| Formula | System | Functional | Net spin on all the Ga atoms [electrons] | Net spin on all the N atoms [electrons] | Net spin on all the Ni atoms [electrons] |
|---|---|---|---|---|---|
| gallium nitride | Ni(i) defect, charge state +2, S = 1, approximately C_3v symmetry | HSE06 | 0.05 | 0.43 | 1.52 |